Relaxed structures from a DFT study of these cases:
- Sc in place of one Rh atom 0.2 Å below the Al/Rh-terminated RhAl(110) surface
- Sc in place of one Rh atom 2.3 Å below the Al/Rh-terminated RhAl(110) surface
- Sc in place of one Rh atom 4.3 Å below the Al/Rh-terminated RhAl(110) surface

They can include metastable forms, forms that only their symmetry keeps from distorting, and reference structures, such as a clean host or a free molecule. Many lattices were held, and may come from another functional. Learned potentials proposed many of the starting structures, and made any amorphous part.

A slab (36 Al, 35 Rh and 1 Sc atoms), relaxed in rev-vdW-DF2 with the first 24 atoms held:
72
Lattice="8.9631 0 0 -2.9877 8.4505 0 0 0 24.1" pbc="T T F"
Rh 4.482 0 5.5
Al 1.992 0.704 5.5
Rh -0.498 1.408 5.5
Al 5.975 2.113 5.5
Rh 3.486 2.817 5.5
Al 0.996 3.521 5.5
Rh -1.494 4.225 5.5
Al 4.979 4.929 5.5
Rh 2.49 5.634 5.5
Al 0 6.338 5.5
Rh -2.49 7.042 5.5
Al 3.984 7.746 5.5
Al 0 0 7.613
Rh 6.473 0.704 7.613
Al 3.984 1.408 7.613
Rh 1.494 2.113 7.613
Al -0.996 2.817 7.613
Rh 5.477 3.521 7.613
Al 2.988 4.225 7.613
Rh 0.498 4.929 7.613
Al -1.992 5.634 7.613
Rh 4.482 6.338 7.613
Al 1.992 7.042 7.613
Rh -0.498 7.746 7.613
Al 1.992 0.704 9.713
Rh -0.497 1.41 9.721
Al 5.975 2.114 9.708
Rh 3.485 2.818 9.718
Al 0.997 3.52 9.715
Rh -1.493 4.226 9.724
Al 4.979 4.929 9.71
Rh 2.489 5.633 9.724
Al -0.001 6.338 9.715
Rh -2.489 7.04 9.718
Al 3.984 7.745 9.708
Rh 1.493 8.448 9.721
Al 0.005 0 11.825
Rh 6.473 0.704 11.813
Al 3.979 1.408 11.825
Rh 1.502 2.114 11.825
Al -0.993 2.825 11.845
Rh 5.478 3.523 11.821
Al 2.983 4.23 11.848
Rh 0.498 4.929 11.819
Al -1.988 5.629 11.848
Rh 4.481 6.336 11.821
Al 1.989 7.033 11.845
Rh -0.506 7.744 11.825
Rh 4.46 0.003 13.885
Rh -0.476 1.405 13.885
Al 5.98 2.112 13.937
Rh 3.495 2.809 13.903
Rh -1.447 4.242 13.933
Rh 2.443 5.617 13.934
Rh 6.464 7.05 13.903
Al 3.979 7.747 13.937
Al 1.992 0.704 14.008
Al 0.994 3.54 13.989
Al 4.979 4.929 13.963
Al 0.002 6.319 13.989
Rh 6.474 0.705 15.925
Rh 1.473 2.225 15.988
Rh 5.55 3.499 15.952
Rh 4.409 6.36 15.952
Rh -0.476 7.633 15.988
Al 7.925 2.655 16.125
Al 3.179 4.153 16.124
Al 6.78 5.706 16.124
Al 2.036 7.206 16.126
Al 0.013 0.008 16.169
Al 3.971 1.4 16.17
Sc 0.498 4.931 16.65

A slab (36 Al, 35 Rh and 1 Sc atoms), relaxed in rev-vdW-DF2 with the first 24 atoms held:
72
Lattice="8.9631 0 0 -2.9877 8.4505 0 0 0 24.1" pbc="T T F"
Rh 4.482 0 5.5
Al 1.992 0.704 5.5
Rh -0.498 1.408 5.5
Al 5.975 2.113 5.5
Rh 3.486 2.817 5.5
Al 0.996 3.521 5.5
Rh -1.494 4.225 5.5
Al 4.979 4.929 5.5
Rh 2.49 5.634 5.5
Al 0 6.338 5.5
Rh -2.49 7.042 5.5
Al 3.984 7.746 5.5
Al 0 0 7.613
Rh 6.473 0.704 7.613
Al 3.984 1.408 7.613
Rh 1.494 2.113 7.613
Al -0.996 2.817 7.613
Rh 5.477 3.521 7.613
Al 2.988 4.225 7.613
Rh 0.498 4.929 7.613
Al -1.992 5.634 7.613
Rh 4.482 6.338 7.613
Al 1.992 7.042 7.613
Rh -0.498 7.746 7.613
Rh 4.479 0.003 9.721
Al 1.995 0.705 9.706
Rh -0.498 1.408 9.721
Al 5.973 2.112 9.706
Rh 3.489 2.814 9.721
Al 0.994 3.526 9.718
Rh 7.466 4.225 9.719
Al 4.978 4.935 9.719
Rh 2.49 5.634 9.721
Al 0.002 6.333 9.719
Rh -2.486 7.042 9.719
Al 3.986 7.741 9.718
Rh 6.465 0.712 11.815
Rh 1.503 2.104 11.815
Al -0.993 2.821 11.823
Rh 5.487 3.512 11.82
Al 2.993 4.218 11.826
Al -1.992 5.634 11.831
Al 1.987 7.049 11.826
Rh -0.507 7.755 11.82
Al 5.973 8.446 11.823
Al 3.984 1.408 11.876
Rh 0.527 4.94 11.858
Rh 4.453 6.327 11.858
Rh -0.498 1.408 13.888
Rh 3.477 2.866 13.914
Rh -1.46 4.21 13.909
Rh 6.44 7.057 13.909
Rh 1.503 8.401 13.914
Al 2.014 0.713 13.99
Al 5.954 2.104 13.99
Al 0.948 3.409 13.961
Al 5.112 4.883 13.961
Al -0.132 6.384 13.961
Al 4.032 7.858 13.961
Sc 2.49 5.634 14.299
Rh 6.473 0.698 15.997
Rh 1.494 2.118 15.997
Rh 5.498 3.528 15.996
Rh 0.605 4.964 15.958
Rh 4.376 6.303 15.958
Rh -0.518 7.738 15.995
Al -1.992 5.633 16.121
Al 0.002 0.019 16.16
Al 3.984 1.408 16.19
Al 7.966 2.797 16.16
Al 3.059 4.047 16.571
Al 1.921 7.219 16.572

A slab (36 Al, 35 Rh and 1 Sc atoms), relaxed in rev-vdW-DF2 with the first 24 atoms held:
72
Lattice="8.9631 0 0 -2.9877 8.4505 0 0 0 24.1" pbc="T T F"
Rh 4.482 0 5.5
Al 1.992 0.704 5.5
Rh -0.498 1.408 5.5
Al 5.975 2.113 5.5
Rh 3.486 2.817 5.5
Al 0.996 3.521 5.5
Rh -1.494 4.225 5.5
Al 4.979 4.929 5.5
Rh 2.49 5.634 5.5
Al 0 6.338 5.5
Rh -2.49 7.042 5.5
Al 3.984 7.746 5.5
Al 0 0 7.613
Rh 6.473 0.704 7.613
Al 3.984 1.408 7.613
Rh 1.494 2.113 7.613
Al -0.996 2.817 7.613
Rh 5.477 3.521 7.613
Al 2.988 4.225 7.613
Rh 0.498 4.929 7.613
Al -1.992 5.634 7.613
Rh 4.482 6.338 7.613
Al 1.992 7.042 7.613
Rh -0.498 7.746 7.613
Al 1.017 3.466 9.645
Al -0.021 6.392 9.645
Rh 4.481 0.014 9.728
Rh 8.465 1.394 9.728
Al 5.982 2.12 9.714
Rh 3.5 2.809 9.73
Al 4.98 4.929 9.712
Rh 6.459 7.05 9.73
Al 3.977 7.739 9.714
Al 1.992 0.704 9.759
Rh -1.463 4.236 9.764
Rh 2.459 5.623 9.764
Rh 6.473 0.704 11.846
Rh 5.5 3.505 11.848
Rh 4.459 6.354 11.848
Al 0.023 0.007 11.876
Al 3.96 1.401 11.876
Rh 1.479 2.166 11.856
Al 7.915 2.711 11.86
Al 3.118 4.185 11.862
Sc 0.498 4.93 11.92
Al 6.841 5.673 11.863
Al 2.044 7.148 11.861
Rh -0.483 7.693 11.857
Rh -1.447 4.241 13.878
Rh 2.444 5.618 13.878
Rh 4.478 0.011 13.951
Al 1.992 0.704 14.032
Rh -0.494 1.398 13.951
Al 5.981 2.119 14.028
Rh 3.496 2.809 13.952
Al 4.98 4.929 14.028
Rh 6.463 7.05 13.952
Al 3.978 7.74 14.028
Al 1.026 3.437 14.167
Al -0.03 6.422 14.167
Rh 6.474 0.704 16.011
Rh 5.481 3.524 16.018
Rh 4.479 6.335 16.018
Rh 1.513 2.08 16.092
Rh 0.498 4.929 16.061
Rh -0.516 7.779 16.092
Al 8.945 0.003 16.226
Al 4.002 1.406 16.226
Al 7.964 2.821 16.229
Al 2.983 4.238 16.216
Al -1.986 5.621 16.216
Al 1.996 7.038 16.229
